Computed values

NbZn2Ga [P4/mmm] was studied in r2SCAN meta-GGA, where its volume equals 15.0 Å³/atom.

Li3MgPd4Be16 [P-43m] was studied in r2SCAN meta-GGA, where its shear modulus equals 96 GPa and its Young's modulus equals 227 GPa.